HSE06 hybrid DFT gives hydrogen interstitial close to the amorphous La2O3/amorphous HfO2 interface (host a-La2O3, depth from interface 1: 0.1 Å, bonded neighbors: 1 O at q = +1, 1 Hf and 2 La at q = -1) (remark: one site in one model; a metastable level; the H stays a proton, with its electrons on the stack's own atoms; this method missed its lab check) a vertical level above valence band of amorphous La2O3 (charge 0 to +1) of 3.01 eV, a relaxation energy after the vertical transition (charge 0 to +1) of 1.19 eV and a mass-weighted displacement ΔQ between the charge states (+1/0) of 4.8 amu^½ Å.